DFT results

With CCSD(T)//ωB97X-D3(BJ), we obtain for the gas-phase dissociative electron attachment e⁻ + BMe3(OH2) → BMe2(OH2) + CH3⁻ (remark: not checked against measurements) a thermodynamic energy threshold E_thr at 0 K of 4.22 eV.
Calculations on the dissociative attachment process e + BHBr₂ → H + BBr₂⁻ in the gas phase with PBE0-D3(BJ)//ωB97X-D3(BJ) (remark: not checked against measurements) yield a thermodynamic energy threshold E_thr at 0 K of 2.77 eV.
With PBE0-D3(BJ)//ωB97X-D3(BJ), we obtain for the gas-phase dissociative ionization e⁻ + Y(OMe) → Y + OCH3⁺ (rearranged) + 2 e⁻ (remark: not checked against measurements; an atom's spin-orbit lowering may be too small) a thermodynamic energy threshold E_thr at 0 K of 12.30 eV.
With r2SCAN-D4//ωB97X-D3(BJ), we obtain for the gas-phase dissociative electron attachment e⁻ + SiCl(NCO) → Si(NCO)⁻ + Cl (remark: not checked against measurements) a thermodynamic energy threshold E_thr at 0 K of 3.02 eV.
Calculations on the gas-phase dissociative electron attachment e⁻ + tBu-dad → (CH3)3CNCHCHN + tBu⁻ (parent molecule: 1,4-di-tert-butyl-1,4-diazabutadiene) with r2SCAN-D4//ωB97X-D3(BJ) (remark: not checked against measurements) yield a thermodynamic energy threshold E_thr at 0 K of 3.02 eV.
With CCSD(T)//ωB97X-D3(BJ), we obtain for the reaction C₂F₃(g) + e⁻ → CF₂⁻(g) + CF(g) (parent molecule: trifluorovinyl radical) (remark: not checked against measurements) a thermodynamic energy threshold E_thr at 0 K of 2.55 eV.
Calculations on the gas-phase DEA channel W(NH₃) + e⁻ → W⁻ + NH₃ with ωB97M-V//ωB97X-D3(BJ) (remark: not checked against measurements) yield a thermodynamic energy threshold E_thr at 0 K of 0.12 eV.
With B2GP-PLYP-D3(BJ)//ωB97X-D3(BJ), we obtain for the gas-phase dissociative ionization e⁻ + Hdmpd → CH3CCHC(CH2)CH3⁺ (rearranged) + CH3 + 2 e⁻ (parent molecule: 2,4-dimethyl-1,3-pentadiene) (remark: this method's mean absolute error is over its lab check's limit) a thermodynamic energy threshold E_thr at 0 K of 9.93 eV.
With CCSD(T)//ωB97X-D3(BJ), we obtain for dissociative electron attachment to gas-phase SnCl₂ yielding Cl⁻ and SnCl (remark: not checked against measurements) a thermodynamic energy threshold E_thr at 0 K of 0.37 eV.
With ωB97M-V//ωB97X-D3(BJ), we obtain for the gas-phase dissociative ionization e⁻ + SiCl2(OSiMe3) → SiCl2 + OSiMe3⁺ (rearranged) + 2 e⁻ (remark: not checked against measurements) a thermodynamic energy threshold E_thr at 0 K of 9.66 eV.
With PBE0-D3(BJ)//ωB97X-D3(BJ), we obtain for the gas-phase ion-pair formation e⁻ + W(NtBu)2 → W(NtBu)⁻ + NtBu⁺ (rearranged) + e⁻ (remark: not checked against measurements) a thermodynamic energy threshold E_thr at 0 K of 10.64 eV.
With B2GP-PLYP-D3(BJ)//ωB97X-D3(BJ), we obtain for the gas-phase reaction e + MnI₃ → MnI₂ + I⁺ + 2e (remark: not checked against measurements; includes a large, rough spin-orbit shift) a thermodynamic energy threshold E_thr at 0 K of 11.08 eV.